Calculated properties

| formula | space group | method | remark | mean distance from N to its 4 nearest neighbours [Å] |
|---|---|---|---|---|
| Al4NAsBiSb | Pm | r²SCAN | doubtful: the cells may differ in a second way, such as a distortion that only some of them made, so their differences needn't come from the stated change | 1.977 |